DFT results

Q: What does DFT (r2SCAN) give for Mn₂LaAs₂ (space group I4/mmm)?
A: The states at the Fermi level is 0.41 per eV per atom.

Q: What does DFT (r2SCAN) give for LaRhIn5 (space group P4/mmm)?
A: The states at the Fermi level is 0.33 per eV per atom.

Task: estimate the DFT (r2SCAN) result for Ba2Pd4Sn3 (space group Cmce).
Answer: states at the Fermi level 0.55 per eV per atom

Q: What does DFT (r2SCAN) give for Ta6NiGa2 (space group P-62m)?
A: The states at the Fermi level is 0.50 per eV per atom.